Compound; Case; Functional; Remark; Result
H-covered Si(001)-2×1; "reaction SiH4(g) + H* → SiH3* + H2(g) (exchange with a surface group; the molecule's Si atom gives one of its own H atoms to the leaving group, and takes the surface's) at a surface Si atom, periodic surface cell, 2.36 nm²"; rev-vdW-DF2//r2SCAN+rVV10; not checked against measurements; "energy of adsorption before reaction, with negative values for bound states -0.20 eV; overall reaction energy, from separated reactants to separated products -0.21 eV; reaction energy from separated reactants to adsorbed products, before desorption -0.24 eV; E_des of the gaseous product 0.03 eV"
α-cristobalite SiO2(101) with 4.9 single silanols per nm²; "reaction O-AlMe2* + NH3 → O-AlMe(NH2)* + CH4 (co-reactant's ligand exchange; following O-H* + AlMe3 → O-AlMe2* + CH4; the grafted Al is bonded to one O and one OH of the surface), 1.63 nm² cell"; ωB97M-V//r2SCAN+rVV10; not checked against measurements; "energy of adsorption before reaction, with negative values for bound states -0.96 eV; E(separated products, best site found) − E(separated reactants) -1.14 eV; reaction energy from separated reactants to adsorbed products, before desorption -0.56 eV"
(0001) face of β-Si₃N₄ bearing 6.0 NH₂ and 6.0 NH per 100 Å²; "reaction N-SiH2I* + NH2 → N-SiHI* + NH3 (hydrogen abstraction by a radical; following N-H* + SiH2I2 → N-SiH2I* + HI; the grafted Si is bonded to one NH of the surface), slab area 1.50 nm² per cell"; HSE06-D3(BJ)//r2SCAN+rVV10; "not checked against measurements; no other adsorption site was searched"; energy change on reactant adsorption (adsorbed minus separated) -0.24 eV
H-covered, 2×2-reconstructed GaP(001) surface; "reaction Ga(CH3)3(g) + H* → Ga(CH3)2* + CH4(g) (exchange with a surface group; the molecule's C atom bonds to the surface group's H atom, and the rest of the molecule stays on the surface) at a surface P atom, a single H on every dimer, surface cell of 1.18 nm²"; RPBE//r2SCAN+rVV10; not checked against measurements; "energy of adsorption before reaction, with negative values for bound states 0.10 eV; overall reaction energy, from separated reactants to separated products -0.39 eV; reaction energy from separated reactants to adsorbed products, before desorption -0.25 eV; E_des of the gaseous product -0.14 eV"